DFT results

monoclinic HfO2 (P21/c), Lu on Hf's site next to Si on Hf's site, in its lowest form at each charge; hybrid DFT (HSE06) (remark: not checked against measurements); algebraically smallest eigenvalue of Pij, the elastic dipole tensor, in the -1 charge state with EF at the valence-band edge (positive if the crystal expands) -9.4 eV; P2 (principal elastic dipole components ordered P1 ≤ P2 ≤ P3, positive = expansive), q = -1, EF = E_VBM 8.7 eV; largest principal value of the elastic dipole tensor in charge state -1 with the Fermi level at the VBM (positive for lattice expansion) 13.9 eV
zirconium silicate (I4₁/amd, tetragonal), pair made of a La substitutional on Zr and an Y substitutional on Zr (La_Zr–Y_Zr), ground-state configuration in each charge state; hybrid DFT (HSE06) (remark: the supercell may bias an open shell's anisotropy; not checked against measurements); algebraically smallest eigenvalue of Pij, the elastic dipole tensor, in the -1 charge state with EF at the valence-band edge (positive if the crystal expands) 33.4 eV; P2 (principal elastic dipole components ordered P1 ≤ P2 ≤ P3, positive = expansive), q = -1, EF = E_VBM 35.8 eV; largest principal value of the elastic dipole tensor in charge state -1 with the Fermi level at the VBM (positive for lattice expansion) 42.4 eV
wurtzite beryllium oxide, pair made of a B substitutional on Be and a F substitutional on O (B_Be–F_O), ground-state configuration in each charge state; hybrid DFT (HSE06) (remark: not checked against measurements); algebraically smallest eigenvalue of Pij, the elastic dipole tensor, in the +1 charge state with EF at the valence-band edge (positive if the crystal expands) -1.7 eV; P2 (principal elastic dipole components ordered P1 ≤ P2 ≤ P3, positive = expansive), q = +1, EF = E_VBM 2.1 eV; largest principal value of the elastic dipole tensor in charge state +1 with the Fermi level at the VBM (positive for lattice expansion) 12.3 eV
diamond cubic silicon, pair made of a substitutional Pt dopant and an interstitial O atom (Pt_Si–Oᵢ), ground-state configuration in each charge state; DFT (r2SCAN); lowest principal elastic dipole moment at charge 0 (positive sign: defect expands the lattice) -3.0 eV; second-largest principal component of the elastic dipole tensor for charge state 0 (positive if the defect expands the lattice) -0.6 eV; elastic dipole tensor, max. principal value (q = 0, > 0 for expansion) 21.4 eV
wurtzite gallium nitride, pair made of a Cd substitutional on Ga and a Cd substitutional on Ga (Cd_Ga–Cd_Ga), ground-state configuration in each charge state; DD-r²SCAN (remark: not checked against measurements); algebraically smallest eigenvalue of Pij, the elastic dipole tensor, in the -1 charge state with EF at the valence-band edge (positive if the crystal expands) 18.3 eV; P2 (principal elastic dipole components ordered P1 ≤ P2 ≤ P3, positive = expansive), q = -1, EF = E_VBM 23.2 eV; largest principal value of the elastic dipole tensor in charge state -1 with the Fermi level at the VBM (positive for lattice expansion) 24.9 eV
zinc-blende ZnSe (F-43m), Li on Zn's site next to N on Se's site, in its lowest form at each charge; DFT (r2SCAN) (remark: not checked against measurements); algebraically smallest eigenvalue of Pij, the elastic dipole tensor, in the -1 charge state with EF at the valence-band edge (positive if the crystal expands) -9.9 eV; P2 (principal elastic dipole components ordered P1 ≤ P2 ≤ P3, positive = expansive), q = -1, EF = E_VBM -9.9 eV; largest principal value of the elastic dipole tensor in charge state -1 with the Fermi level at the VBM (positive for lattice expansion) -9.0 eV
β-silicon nitride (P6₃/m, hexagonal), pair made of a C substitutional on N and a Si-on-N antisite defect (C_N–Si_N), ground-state configuration in each charge state; DFT (r2SCAN) (remark: the pair may not be bound; not checked against measurements); algebraically smallest eigenvalue of Pij, the elastic dipole tensor, in the -2 charge state with EF at the valence-band edge (positive if the crystal expands) 5.7 eV; P2 (principal elastic dipole components ordered P1 ≤ P2 ≤ P3, positive = expansive), q = -2, EF = E_VBM 31.8 eV; largest principal value of the elastic dipole tensor in charge state -2 with the Fermi level at the VBM (positive for lattice expansion) 39.6 eV
diamond (carbon), pair made of a substitutional Al dopant and a substitutional Ge dopant (Al_C–Ge_C), ground-state configuration in each charge state; hybrid DFT (HSE06) (remark: the pair may not be bound); algebraically smallest eigenvalue of Pij, the elastic dipole tensor, in the -1 charge state with EF at the valence-band edge (positive if the crystal expands) 52.8 eV; P2 (principal elastic dipole components ordered P1 ≤ P2 ≤ P3, positive = expansive), q = -1, EF = E_VBM 64.8 eV; largest principal value of the elastic dipole tensor in charge state -1 with the Fermi level at the VBM (positive for lattice expansion) 64.8 eV
alpha-alumina (R-3c, rhombohedral), pair made of a C substitutional on O and a F substitutional on O (C_O–F_O), ground-state configuration in each charge state; hybrid DFT (HSE06) (remark: the supercell may bias an open shell's anisotropy; not checked against measurements); lowest principal elastic dipole moment at charge 0 (positive sign: defect expands the lattice) 8.1 eV; second-largest principal component of the elastic dipole tensor for charge state 0 (positive if the defect expands the lattice) 11.3 eV; elastic dipole tensor, max. principal value (q = 0, > 0 for expansion) 17.7 eV
low quartz (silica), pair made of a Hf substitutional on Si and an interstitial K atom (Hf_Si–Kᵢ), ground-state configuration in each charge state; hybrid DFT (HSE06) (remark: depends on the cell's size; not checked against measurements); algebraically smallest eigenvalue of Pij, the elastic dipole tensor, in the +1 charge state with EF at the valence-band edge (positive if the crystal expands) 3.1 eV; P2 (principal elastic dipole components ordered P1 ≤ P2 ≤ P3, positive = expansive), q = +1, EF = E_VBM 9.2 eV; largest principal value of the elastic dipole tensor in charge state +1 with the Fermi level at the VBM (positive for lattice expansion) 17.7 eV
3C-silicon carbide (F-43m, cubic), pair made of a P substitutional on Si and a vacant Si site (P_Si–Va_Si), in the most stable geometry along its diffusion pathway; hybrid DFT (HSE06) (remark: a rival form or path lies close; not checked against measurements); lowest principal elastic dipole moment at charge 0 (positive sign: defect expands the lattice) -34.8 eV; second-largest principal component of the elastic dipole tensor for charge state 0 (positive if the defect expands the lattice) -7.8 eV; elastic dipole tensor, max. principal value (q = 0, > 0 for expansion) 2.0 eV
cassiterite (tin dioxide), Pd substitutional on Sn (Pd_Sn), ground-state configuration in each charge state; HSEsol (remark: the supercell may bias an open shell's anisotropy; not checked against measurements); algebraically smallest eigenvalue of Pij, the elastic dipole tensor, in the -1 charge state with EF at the valence-band edge (positive if the crystal expands) -2.5 eV; P2 (principal elastic dipole components ordered P1 ≤ P2 ≤ P3, positive = expansive), q = -1, EF = E_VBM -1.9 eV; largest principal value of the elastic dipole tensor in charge state -1 with the Fermi level at the VBM (positive for lattice expansion) 4.4 eV
monoclinic zirconia (P2₁/c, monoclinic), pair made of a Sc substitutional on Zr and a Si substitutional on Zr (Sc_Zr–Si_Zr), ground-state configuration in each charge state; hybrid DFT (HSE06) (remark: not checked against measurements); algebraically smallest eigenvalue of Pij, the elastic dipole tensor, in the -1 charge state with EF at the valence-band edge (positive if the crystal expands) -7.5 eV; P2 (principal elastic dipole components ordered P1 ≤ P2 ≤ P3, positive = expansive), q = -1, EF = E_VBM 1.7 eV; largest principal value of the elastic dipole tensor in charge state -1 with the Fermi level at the VBM (positive for lattice expansion) 6.6 eV
ordered Hf₀.₅Zr₀.₅O₂ (Pc, monoclinic), pair made of a Ga substitutional on Hf and an interstitial H atom (Ga_Hf–Hᵢ), ordered alloy, lowest-energy configuration for each charge state; DFT (r2SCAN) (remark: not checked against measurements); algebraically smallest eigenvalue of Pij, the elastic dipole tensor, in the -2 charge state with EF at the valence-band edge (positive if the crystal expands) 0.2 eV; P2 (principal elastic dipole components ordered P1 ≤ P2 ≤ P3, positive = expansive), q = -2, EF = E_VBM 5.4 eV; largest principal value of the elastic dipole tensor in charge state -2 with the Fermi level at the VBM (positive for lattice expansion) 9.0 eV
HfSiO4 (I41/amd), B on Si's site next to La on Hf's site, in its lowest form at each charge; hybrid DFT (HSE06) (remark: the pair may not be bound; not checked against measurements); algebraically smallest eigenvalue of Pij, the elastic dipole tensor, in the -2 charge state with EF at the valence-band edge (positive if the crystal expands) 15.0 eV; P2 (principal elastic dipole components ordered P1 ≤ P2 ≤ P3, positive = expansive), q = -2, EF = E_VBM 17.5 eV; largest principal value of the elastic dipole tensor in charge state -2 with the Fermi level at the VBM (positive for lattice expansion) 17.8 eV
MgO (Fm-3m), interstitial Pd, in the lowest form on its migration path; DFT-PBEsol (remark: not checked against measurements); algebraically smallest eigenvalue of Pij, the elastic dipole tensor, in the +2 charge state with EF at the valence-band edge (positive if the crystal expands) 13.1 eV; P2 (principal elastic dipole components ordered P1 ≤ P2 ≤ P3, positive = expansive), q = +2, EF = E_VBM 38.0 eV; largest principal value of the elastic dipole tensor in charge state +2 with the Fermi level at the VBM (positive for lattice expansion) 42.7 eV
cubic tantalum carbide, Co substitutional on Ta (Co_Ta); DFT-PBEsol (remark: not checked against measurements); P_min, lowest principal value of the elastic dipole tensor Pij (P > 0 for expansion) -5.2 eV; median of the three elastic dipole tensor eigenvalues (positive when the crystal tends to expand) -5.2 eV; maximum eigenvalue of the elastic dipole tensor Pij (positive = expansive) -4.9 eV
zinc-blende indium phosphide (F-43m, cubic), Au substitutional on In (Au_In), ground-state configuration in each charge state; DFT (r2SCAN) (remark: the spin is unsure); lowest principal elastic dipole moment at charge 0 (positive sign: defect expands the lattice) -5.9 eV; second-largest principal component of the elastic dipole tensor for charge state 0 (positive if the defect expands the lattice) -5.2 eV; elastic dipole tensor, max. principal value (q = 0, > 0 for expansion) 0.3 eV
rutile germanium dioxide, pair made of a Sb substitutional on Ge and a vacant O site (Sb_Ge–Va_O), ground-state configuration in each charge state; hybrid DFT (HSE06) (remark: not checked against measurements); algebraically smallest eigenvalue of Pij, the elastic dipole tensor, in the +1 charge state with EF at the valence-band edge (positive if the crystal expands) 4.0 eV; P2 (principal elastic dipole components ordered P1 ≤ P2 ≤ P3, positive = expansive), q = +1, EF = E_VBM 10.8 eV; largest principal value of the elastic dipole tensor in charge state +1 with the Fermi level at the VBM (positive for lattice expansion) 17.5 eV
monoclinic gallium oxide, Ir substitutional on Ga (Ir_Ga), ground-state configuration in each charge state; DD-r²SCAN (remark: the supercell may bias an open shell's anisotropy; not checked against measurements); algebraically smallest eigenvalue of Pij, the elastic dipole tensor, in the +2 charge state with EF at the valence-band edge (positive if the crystal expands) 1.6 eV; P2 (principal elastic dipole components ordered P1 ≤ P2 ≤ P3, positive = expansive), q = +2, EF = E_VBM 5.5 eV; largest principal value of the elastic dipole tensor in charge state +2 with the Fermi level at the VBM (positive for lattice expansion) 6.0 eV
c-boron arsenide, pair made of a Be substitutional on B and a vacant B site (Be_B–Va_B), ground-state configuration in each charge state; HSEsol (remark: the spin is unsure; the pair may not be bound; not checked against measurements); algebraically smallest eigenvalue of Pij, the elastic dipole tensor, in the -2 charge state with EF at the valence-band edge (positive if the crystal expands) -16.8 eV; P2 (principal elastic dipole components ordered P1 ≤ P2 ≤ P3, positive = expansive), q = -2, EF = E_VBM 9.5 eV; largest principal value of the elastic dipole tensor in charge state -2 with the Fermi level at the VBM (positive for lattice expansion) 10.4 eV
bixbyite yttrium oxide, pair made of a Ge substitutional on Y and a N substitutional on O (Ge_Y–N_O), ground-state configuration in each charge state; DFT (r2SCAN) (remark: the supercell may bias an open shell's anisotropy; not checked against measurements); algebraically smallest eigenvalue of Pij, the elastic dipole tensor, in the +1 charge state with EF at the valence-band edge (positive if the crystal expands) -10.6 eV; P2 (principal elastic dipole components ordered P1 ≤ P2 ≤ P3, positive = expansive), q = +1, EF = E_VBM -7.6 eV; largest principal value of the elastic dipole tensor in charge state +1 with the Fermi level at the VBM (positive for lattice expansion) -5.1 eV
w-aluminum nitride, pair made of a Hf substitutional on Al and a Hf substitutional on Al (Hf_Al–Hf_Al), ground-state configuration in each charge state; DFT (r2SCAN) (remark: not checked against measurements); algebraically smallest eigenvalue of Pij, the elastic dipole tensor, in the -1 charge state with EF at the valence-band edge (positive if the crystal expands) 14.4 eV; P2 (principal elastic dipole components ordered P1 ≤ P2 ≤ P3, positive = expansive), q = -1, EF = E_VBM 32.2 eV; largest principal value of the elastic dipole tensor in charge state -1 with the Fermi level at the VBM (positive for lattice expansion) 35.5 eV
zinc-blende gallium arsenide, pair made of a Cu substitutional on Ga and a Sn substitutional on Ga (Cu_Ga–Sn_Ga), ground-state configuration in each charge state; DFT (r2SCAN); algebraically smallest eigenvalue of Pij, the elastic dipole tensor, in the -1 charge state with EF at the valence-band edge (positive if the crystal expands) 2.6 eV; P2 (principal elastic dipole components ordered P1 ≤ P2 ≤ P3, positive = expansive), q = -1, EF = E_VBM 2.7 eV; largest principal value of the elastic dipole tensor in charge state -1 with the Fermi level at the VBM (positive for lattice expansion) 2.9 eV